{"formula": "C18H20N2S2", "sg": "No. 2", "xc": "r2SCAN+rVV10", "density of states effective mass for electrons [m0]": 4.9, "effective density of states in the conduction band at 300 K [cm^-3]": 2.7e+20, "energy separation to the next conduction band [eV]": 0.11, "effective mass of a hole (m*h) [m0]": 2.5, "hole DOS effective mass [m0]": 2.4, "valence band effective density of states Nv at 300 K [cm^-3]": 9.4e+19}
{"formula": "ScTiCoNi", "sg": "No. 216", "xc": "r2SCAN with spin–orbit coupling", "Sc orbital moment for magnetization along the a axis [μ_B]": -0.004, "Co orbital moment for magnetization along the a axis [μ_B]": 0.042, "Ni orbital moment for magnetization along the a axis [μ_B]": 0.035}
{"formula": "BaCoWO6", "sg": "C2", "xc": "hybrid DFT (HSE06)", "maximum absolute local magnetic moment on Co (atomic-sphere integration) [μ_B]": 1.00}
{"formula": "KSr3Br7", "sg": "Cmcm", "xc": "hybrid DFT (HSE06)", "calculated band gap [eV]": 4.96}
{"formula": "Li2Pb3PaS6", "sg": "No. 12", "xc": "DFT (r2SCAN)", "site-projected magnetic moment of Pa [μ_B]": 0.94}
{"formula": "Ta2CTe2", "sg": "P-3m1", "xc": "r2SCAN+rVV10", "ε2 at 0.5 eV excluding the intraband (Drude) term": 36, "ε2 at 0.75 eV excluding the intraband (Drude) term": 28, "ε2 at 1 eV excluding the intraband (Drude) term": 22, "ε2 at 1.25 eV excluding the intraband (Drude) term": 18, "ε2 at 1.5 eV excluding the intraband (Drude) term": 22, "ε2 at 2 eV excluding the intraband (Drude) term": 10}
{"formula": "Sc8RhCu2", "sg": "No. 12", "xc": "DFT (r2SCAN)", "formation energy [eV per atom]": -0.32}
{"formula": "MoCr2MnAl2", "sg": "No. 99", "xc": "DFT (r2SCAN)", "colour parameter L*": 78, "color coordinate a*": -1, "CIELAB yellow-blue coordinate b*": 1, "C*ab": 1}